DFT results

V$_{In}$–H$_{i}$ in GaInO$_4$Zn (space group P2/m) (Ga and Zn ordered in rows, charge -1, spin 1/2, on the In site with 6 O at a mean 2.19 Å, about Cs symmetry, nucleus: In with 6 O at 2.10 to 2.27 Å, 2.23 Å from the atom with the most spin, mean of 2 alike) was studied in DD-PBE0 on HSE06 geometries, where its quadrupole coupling eQVzz/h of ¹¹⁵In equals 158 MHz and its net spin on the atom (in its Voronoi cell) equals -0.005 electrons.
Within r2SCAN on HSE06 geometries, Zn on In's site in bixbyite In2O3 (space group Ia-3) (charge +1, spin 1, on the In site with 6 O at a mean 2.19 Å, about C2 symmetry, nucleus: In with 6 O at 2.14 to 2.21 Å, 2.16 Å from the atom with the most spin, mean of 2 alike) (remark: a lower, rearranged state exists) is found to have a quadrupole coupling eQVzz/h of ¹¹⁵In of -79.8 MHz and a net spin on the atom (in its Voronoi cell) of -0.009 electrons.